DFT results

According to DFT (PBE), the (100) facet of orthorhombic TiGeSi (space group #43) (6.2-Å-thick slab) has a ⟨dNN⟩ of 2.529 Å, a geometric slab thickness excluding atomic radii of 5.237 Å and a minimum nearest-neighbour distance of 2.483 Å. At the DFT-LDA level, Nb substituting for Ta in TaMoC2 (space group P-6m2) (1 in 9) shows a unit cell dimension a of 2.930 Å, a unit cell dimension c of 5.633 Å, an average distance from the dopant site to its 6 nearest neighbors of 2.243 Å and a per-atom volume change ΔV/V0 of -0.010 %. According to DFT-LDA, the (10-10) facet of 2H-copper(I) gallium oxide (space group #194) (5.1-Å-thick slab) has an ionization potential (IP) of 5.3 eV. At the HSE06 hybrid DFT level, a sheet of MgCdCl4 (space group C2/m) (2 layers) shows an ionization potential (IP) of 8.9 eV. According to DFT (PBEsol), tetragonal Nb₄CN₂ (space group #119) has a second-order elastic constant C33 of 569.8 GPa and a second-order elastic constant C44 of 109.7 GPa. According to MACE-MPA-0+D3(BJ) (machine-learned potential), Cl replacing Se (ClSe) in trigonal MgZnSSe (space group #156) (sublattice concentration 1/9) has a ΔE_sub of -0.3 eV. According to r2SCAN meta-GGA, an ultrathin sheet of CaBiS₂F has an EA of 4.1 eV. At the DFT (PBEsol) level, an ultrathin sheet of ZrPtS₂Se₂ (remark: doubtful) shows an EA of 5.2 eV. At the PET-OMat-S (machine-learned potential) level, the (10-11) facet of rhombohedral Au₄Al (space group #166) (5.1-Å-thick slab) shows a surface energy σ of 0.8 J m-2. At the AM05 level, triclinic Cs₈Mg₄Sb₃AsI₄ (space group #1) (remark: doubtful: it includes the strain energy of another functional's geometry) shows an enthalpy of formation of -1.0 eV per atom. At the PET-OMAD-S (machine-learned potential) level, an ultrathin sheet of β-gallium monotelluride (1 monolayer) (remark: doubtful: it includes the strain energy of another functional's geometry) shows an enthalpy of formation of -0.3 eV per atom. At the DFT (PBEsol) level, a neutral Si-on-Sn antisite defect (SiSn) (next to 1 Si and 3 Sn) in rhombohedral Sn₂GeSi (space group #160) (simulation box of 28 atoms) shows an average DOS within approximately ±0.4 eV of the Fermi level of 0.190 states/eV per atom. According to r²SCAN+D3(BJ)-ATM, In substituting for Pt (next to 6 Se) in Pt3S2Se4 (space group P-3m1) (1 in 12) (remark: doubtful: it includes the strain energy of another functional's geometry) has a ΔE_sub of -0.1 eV. At the PET-OMat-S (machine-learned potential) level, orthorhombic Ti₃MoCo₂ (space group #42) shows an average volume per atom of 14 Å³/atom. According to DFT (PBE), tetragonal CaMgHf₂P₄ (space group #123) has a unit cell dimension a of 5.386 Å and a unit cell dimension c of 5.347 Å. As measured, ZnS (F-43m) has a = 5.43 Å (zinc blende). According to DFT-LDA, zinc blende ZnS (space group F-43m) has a unit cell dimension a of 5.306 Å.